Calculated properties

Q: What does DD-PBE0 on HSE06 geometries give for Al-site Li next to N-site S (LiAl–SN) in w-aluminum nitride (charge +2, spin 3/2, about C3v symmetry, nucleus: Al with 4 N at 1.87 to 1.89 Å, 1.89 Å from the atom with the most spin, mean of 6 alike) (remark: the ground state is unsure; the sign means little, as η is near 1)?
A: The quadrupole coupling eQVzz/h of ²⁷Al is -3.60 MHz.